Computed values

bare bixbyite In2O3(111) surface, reaction In* + 3 iPrOH(g) → In vacancy holding 3 H + In(OiPr)3(g) at a top In atom (originally bonded to 5 O), lateral cell area of 1.78 nm² by HSE06-D3(BJ)//r²SCAN+rVV10 (remark: r2SCAN+rVV10 missed its lab check on which materials etch) -> overall reaction energy per atom removed 1.41 eV
CoCl2(10-14), reaction Co* + 2 Cl* + 2 Hacac(g) → Co vacancy + Co(acac)2(g) + 2 HCl(g) at a top Co atom (originally bonded to 5 Cl), lateral cell area of 1.49 nm² by ωB97M-V//r²SCAN+rVV10 (remark: r2SCAN+rVV10 missed its lab check on which materials etch; another spin state is close in energy) -> overall reaction energy per atom removed 2.56 eV
LaCl3(10-10), reaction La* + 3 Cl* + 2 Hhfac(g) → La vacancy + LaCl(hfac)2(g) + 2 HCl(g) at a top La atom (originally bonded to 8 Cl), lateral cell area of 1.96 nm² by r²SCAN+rVV10 (remark: this method missed its lab check on which materials etch) -> overall reaction energy per atom removed 3.93 eV
bulk solid phase of ZnO (P63mc), etch reaction ZnO(s) + 2 HCl(g) + TMEDA(g) → ZnCl2(TMEDA)(g) + H2O(g) (TMEDA = tetramethylethylenediamine) by RPBE//r²SCAN+rVV10 (remark: only r2SCAN+rVV10 has a lab check's verdict) -> overall reaction energy per atom removed -1.87 eV
5-fold site on the ScF3(100) surface, reaction Sc* + 3 F* + HI(g) → Sc vacancy + ScF2I(g) + HF(g) at a top Sc atom (originally bonded to 5 F), lateral cell area of 1.62 nm² by ωB97M-V//r²SCAN+rVV10 (remark: r2SCAN+rVV10 missed its lab check on which materials etch; the vacancy's form may be peculiar to r2SCAN+rVV10) -> overall reaction energy per atom removed 5.63 eV
bulk solid phase of Ga2O3 (C2/m), etch reaction 1/2 Ga2O3(s) + 3 HCl(g) + CO(g) → GaCl3(CO)(g) + 1.5 H2O(g) by ωB97M-V//r²SCAN+rVV10 (remark: only r2SCAN+rVV10 has a lab check's verdict) -> overall reaction energy per atom removed -0.26 eV
LaF3(0001), reaction La* + 3 F* + Hhfac(g) → La vacancy + LaF2(hfac)(g) + HF(g) at a top La atom (originally bonded to 9 F), lateral cell area of 1.33 nm² by r²SCAN+rVV10 (remark: this method missed its lab check on which materials etch) -> overall reaction energy per atom removed 5.79 eV
β-phase ZrF4(100), reaction Zr* + 4 F* + 4 CF3COOH(g) → Zr vacancy + Zr(CF3COO)4(g) + 4 HF(g) at a top Zr atom (originally bonded to 6 F), lateral cell area of 1.54 nm² by r²SCAN+rVV10 (remark: this method missed its lab check on which materials etch) -> overall reaction energy per atom removed 4.20 eV
bulk PdCl2 (Pnnm), etch reaction PdCl2(s) + 2 NH3(g) → PdCl2(NH3)2(g) by r²SCAN+rVV10 -> overall reaction energy per atom removed -0.80 eV
fluorinated (111) surface of cubic bixbyite Y2O3, 3.1 F atoms/nm², reaction Y* + 3 F* + Al(CH3)3(g) → Y vacancy + YF2(CH3)(g) + AlF(CH3)2(g) at a top Y atom (originally bonded to 3 O and 3 F), lateral cell area of 1.94 nm² by RPBE//r²SCAN+rVV10 (remark: r2SCAN+rVV10 missed its lab check on which materials etch) -> overall reaction energy per atom removed 6.69 eV
bulk HfO2 (P21/c), etch reaction HfO2(s) + 4 CH3OH(g) → Hf(OCH3)4(g) + 2 H2O(g) by HSE06-D3(BJ)//r²SCAN+rVV10 (remark: only r2SCAN+rVV10 has a lab check's verdict) -> overall reaction energy per atom removed 1.96 eV
Mo(110) surface with an adatom, reaction Mo* + 3 Hhfac(g) → Mo(hfac)3(g) + 1.5 H2(g) at the added Mo atom (originally bonded to 4 Mo), lateral cell area of 1.75 nm² by r²SCAN+rVV10 (remark: not checked against measurements) -> overall reaction energy per atom removed -2.31 eV
bulk solid phase of SnF4 (I4/mmm), etch reaction SnF4(s) + H(Me2amd)(g) → SnF3(Me2amd)(g) + HF(g) (Me2amd = N,N'-dimethylacetamidinate) by r²SCAN+rVV10 -> overall reaction energy per atom removed 1.46 eV
Rh(111) surface with an adatom, reaction Rh* + 2 HCl(g) + PMe3(g) → RhCl2(PMe3)(g) + H2(g) at the added Rh atom (originally bonded to 3 Rh), lateral cell area of 1.55 nm² by RPBE//r²SCAN+rVV10 (remark: not checked against measurements; its electronic state is in doubt; r2SCAN+rVV10's magnetism here may be an artefact) -> overall reaction energy per atom removed -1.25 eV
bulk HfO2 (P21/c), etch reaction HfO2(s) + 4 iPrOH(g) → Hf(OiPr)4(g) + 2 H2O(g) by rev-vdW-DF2//r²SCAN+rVV10 (remark: only r2SCAN+rVV10 has a lab check's verdict) -> overall reaction energy per atom removed 1.40 eV
NiCl2(10-14), reaction Ni* + 2 Cl* + NMe3(g) → Ni vacancy + NiCl2(NMe3)(g) at a top Ni atom (originally bonded to 5 Cl), lateral cell area of 1.44 nm² by HSE06-D3(BJ)//r²SCAN+rVV10 (remark: not checked against measurements) -> overall reaction energy per atom removed 1.91 eV
HfF4(100), reaction Hf* + 4 F* + HBr(g) → Hf vacancy + HfF3Br(g) + HF(g) at a top Hf atom (originally bonded to 6 F), lateral cell area of 1.52 nm² by HSE06-D3(BJ)//r²SCAN+rVV10 (remark: r2SCAN+rVV10 missed its lab check on which materials etch) -> overall reaction energy per atom removed 3.33 eV
bulk HfF4 (C2/c), etch reaction HfF4(s) + 3 CF3COOH(g) → HfF(CF3COO)3(g) + 3 HF(g) by HSE06-D3(BJ)//r²SCAN+rVV10 (remark: only r2SCAN+rVV10 has a lab check's verdict) -> overall reaction energy per atom removed 2.92 eV
non-crystalline AlF3, reaction Al* + 3 F* + Zn(C2H5)2(g) → Al vacancy + AlF2(C2H5)(g) + ZnF(C2H5)(g) at a top Al atom (originally bonded to 5 F), lateral cell area of 1.39 nm² by rev-vdW-DF2//r²SCAN+rVV10 (remark: r2SCAN+rVV10 missed its lab check on which materials etch; one site of one small amorphous model) -> overall reaction energy per atom removed 4.18 eV
bare α-Al2O3(0001), reaction Al* + 3 HCl(g) + PMe3(g) → Al vacancy holding 3 H + AlCl3(PMe3)(g) at a top Al atom (originally bonded to 3 O), 1.37 nm² cell by HSE06-D3(BJ)//r²SCAN+rVV10 (remark: not checked against measurements) -> overall reaction energy per atom removed -2.94 eV
bulk solid phase of InF3 (R-3c), etch reaction InF3(s) + 3 CH3OH(g) → In(OCH3)3(g) + 3 HF(g) by ωB97M-V//r²SCAN+rVV10 (remark: only r2SCAN+rVV10 has a lab check's verdict) -> overall reaction energy per atom removed 4.59 eV
bulk solid phase of ZnCl2 (Pna21), etch reaction ZnCl2(s) + 2 NMe3(g) → ZnCl2(NMe3)2(g) by ωB97M-V//r²SCAN+rVV10 (remark: only r2SCAN+rVV10 has a lab check's verdict) -> overall reaction energy per atom removed -0.62 eV
(01-12) surface of GaF3 with one extra GaF3 unit, reaction Ga* + 3 F* + 3 HCl(g) → GaCl3(g) + 3 HF(g) at the added Ga atom (originally bonded to 6 F), lateral cell area of 2.01 nm² by rev-vdW-DF2//r²SCAN+rVV10 (remark: r2SCAN+rVV10 missed its lab check on which materials etch) -> overall reaction energy per atom removed 1.05 eV
fluorinated anatase TiO2(101), with 10.3 F per nm², reaction Ti* + 4 F* + 3 Hhfac(g) → Ti vacancy + TiF(hfac)3(g) + 3 HF(g) at a top Ti atom (originally bonded to 4 O and 2 F), 1.16 nm² cell by RPBE//r²SCAN+rVV10 (remark: r2SCAN+rVV10 missed its lab check on which materials etch; the last uptake includes an O atom's return to its site) -> overall reaction energy per atom removed 2.98 eV